First-principles data

tetragonal Ga2Pt4Sr (P4_2/mnm, no. 136)
functional: OFR2
remark: doubtful: it includes the strain energy of another functional's geometry
energy of formation: -0.8 eV/atom

BaFeO6I (P312)
functional: DFT-HSE06
remark: not the ground state
energy of formation: -1.4 eV/atom

TaNiP (Pnma)
functional: mBEEF
remark: doubtful: it includes the strain energy of another functional's geometry
energy of formation: -0.7 eV/atom

orthorhombic AlP3Sc2 (C222, no. 21)
functional: DFT-r2SCAN
energy of formation: -1.0 eV/atom

tetragonal BrH8ISb2 (P4mm, no. 99)
functional: RPA@r2SCAN
energy of formation: 0.1 eV/atom

rhombohedral CGaTi2 (R-3m, no. 166)
functional: DFT-r2SCAN
energy of formation: -0.9 eV/atom

rhombohedral AlFeMnMoV (R3m, no. 160)
functional: DFT (LDA)
remark: doubtful: it includes the strain energy of another functional's geometry
energy of formation: -0.3 eV/atom

tetragonal Mo2PtTi3 (P4/mmm, no. 123)
functional: DFT (LDA)
remark: doubtful: it includes the strain energy of another functional's geometry
energy of formation: -0.4 eV/atom